Simulation summary

r²SCAN gives SrY(BO3)2 (space group R-3) a bulk modulus B0 of 91 GPa.

r²SCAN predicts that BaMg2Ga (space group P4/nmm) has a CIE L* of 83, a CIE a* of -1, a b* coordinate in CIELAB colour space of 4 and a chroma C* of 4.

r²SCAN gives SrPdGe3 (space group I4mm) a bulk modulus B0 of 80 GPa.

r2SCAN+U gives Rb2LiPuI5 (space group Cmc2_1) an occupied I 5p band centre relative to the VBM of -4.01 eV.

r²SCAN predicts that SrPuF5 (space group C2/c) has a theoretical energy gap of 0.64 eV.

r²SCAN gives CaCu2Ge (space group P6_3/mmc) a width of the hyperbolic region of 0.29 eV and an interband ε2 averaged over 800–2500 nm of 16.

r²SCAN gives YAg3Se3 (space group R-3) an E(VB) − E(VB−1) of 0.00 eV.

HSE06 predicts that In3PTe3 (space group Pmn2_1) has a theoretical Eg^dir of 0.58 eV, a theoretical energy gap including spin-orbit interaction of 0.52 eV and a theoretical spin-orbit-corrected direct band-gap energy of 0.52 eV.

r²SCAN gives Ba2AcSbO6 (space group R-3) a mh* (ab plane) of 5.2 mₑ and a c-axis hole effective mass of 5.4 mₑ.

r²SCAN gives Rh5Ga2Ge (space group Pbam) an unscreened Drude ħω_p of 2.54 eV, a minimum principal-axis bare plasma energy ħω_p,min of 2.10 eV, a lowest plasmon energy of 20.21 eV, a −ε1/ε2 at 633 nm of 0.02, a solar absorptance αs (opaque) of 39 % and a visible light transmittance of a 10 nm film of 16 %.

r2SCAN+U predicts that CaMoSbO6 (space group C2/c) has an elastic stiffness constant C46 of 14.1 GPa.

r²SCAN predicts that Ba3CaBi2O9 (space group P-3m1) has an elastic stiffness constant C11 of 198 GPa, an elastic stiffness constant C12 of 63.1 GPa, an elastic stiffness constant C13 of 69.7 GPa, an elastic stiffness constant C33 of 194 GPa, an elastic stiffness constant C44 of 72.1 GPa and an elastic stiffness constant C14 of -10.6 GPa.